Nb₈V (space group I4/mmm), neutral vacancy on the niobium sublattice (14-fold site), supercell of 27 atoms; HSE; density of states within about 0.4 eV of the Fermi level: 1.124 states/eV per atom
MnFe₃Ni₃ (space group R3m); AM05 (remark: doubtful); density of states within about 0.4 eV of the Fermi level: 1.429 states/eV per atom; spin polarisation near the Fermi level: -22.52 %; largest spin moment on one atom: 2.132 μB